{"compound": "A7 elemental antimony", "system": "-1% [1-100] uniaxial strain", "method": "GGA-PBEsol", "mean lateral strain ε_lat [%]": 0.341}
{"compound": "rhombohedral barium titanium oxide", "system": "-1.5% [0001] uniaxial strain", "method": "GGA-PBEsol", "mean lateral strain ε_lat [%]": 0.208}
{"compound": "MgZn2O3", "space_group": "I-4m2", "system": "+1.5% uniaxial strain along [001]", "method": "GGA-PBEsol", "mean lateral strain ε_lat [%]": -0.628}
{"compound": "B2NAs", "space_group": "No. 115", "system": "-1.5% [110] uniaxial strain", "method": "r²SCAN", "mean lateral strain ε_lat [%]": 0.291}
{"compound": "wurtzite zinc(II) oxide", "space_group": "No. 186", "system": "+2% [0001] uniaxial strain", "method": "GGA-PBEsol", "mean lateral strain ε_lat [%]": -0.656}
{"compound": "HgBeS2", "space_group": "No. 160", "system": "+2.4% [0001] uniaxial strain", "method": "GGA-PBEsol", "mean lateral strain ε_lat [%]": -0.866}
{"compound": "rhombohedral perovskite potassium niobium oxide", "system": "+0.5% [0001] uniaxial strain", "method": "GGA-PBEsol", "mean lateral strain ε_lat [%]": -0.106}
{"compound": "RuO2", "space_group": "P42/mnm", "system": "-0.5% uniaxial strain along [110]", "method": "GGA-PBEsol", "mean lateral strain ε_lat [%]": 0.087}